Simulation summary

We ran GGA-PBEsol on Al₃P₂As in C2/m, No. 12 (at the lattice parameters of Ga₃P₂As) and found that its avg. NN distance rNN is 2.319 Å and its average nearest-neighbor distance at the 4-coordinate Al site is 2.425 Å. When MgLaY in I4mm (+2.25% shear strain between [110] and [001]) is calculated with r²SCAN, the avg. NN distance rNN is 3.355 Å, the minimum distance from Mg to its nearest neighbors is 3.239 Å and the distance from Mg to its farthest first-shell neighbor is 4.002 Å. When intermetallic Mn₂CoGa in F-43m, No. 216 (+3.6% biaxial strain parallel to (001), zero out-of-plane strain) is calculated with r²SCAN, the avg. NN distance rNN is 2.614 Å, the minimum distance from Ga to its nearest neighbors is 2.614 Å and the distance from Ga to its farthest first-shell neighbor is 2.614 Å. We ran r²SCAN on intermetallic Ti₄WRu₃ in P4/mmm, No. 123 (at the lattice parameters of Ti₄WCo₃) and found that its avg. NN distance rNN is 2.601 Å and its average nearest-neighbor distance at the 14-coordinate Ru site is 2.774 Å.